Simulation summary

a shorted capacitor of tetragonal (P42/nmc) ZrO2 (100) between O-ended RuO2(100) electrodes, 8 cation planes thick, clamped to the polar phase's lattice, pseudocubic indices, fourfold axis in the plane along the polar phase's long axis, rutile RuO2 strained to fit the film, single domain by r2SCAN+rVV10 (remark: not checked against measurements; an electrode reconstructed; an interface reacted; sensitive to spin) => absolute value of the out-of-plane field Ez in the film 0.0 MV/cm